Simulation summary

Crystal; Space group; Theory; Result
MgCd2ZnTe4; I-4; PET-MAD-S 1.6 (machine-learned potential); "lowest zone-center optical phonon frequency (negative if imaginary) 44.78 cm^-1; average lattice thermal conductivity at room temperature 5.815 W/(m K); κ_lat ⊥ c at room temperature 5.880 W/(m K); κ_L,c(300 K) 5.684 W/(m K); average κ_L at room temperature (isotopically pure) 5.923 W/(m K)"
Sn3Ge4C; P3m1; GFN1-xTB (tight binding); lowest zone-center optical phonon frequency (negative if imaginary) -32.44 cm^-1
ZrV5N6; P-3m1; PBEsol; lowest zone-center optical phonon frequency (negative if imaginary) 87.17 cm^-1
Be2RuH6; Fm-3m; PBEsol; "lowest zone-center optical phonon frequency (negative if imaginary) -683.8 cm^-1; average ε_∞ 7.953; directionally averaged long-wavelength refractive index 2.820; refractive index difference n_e − n_o 0.000"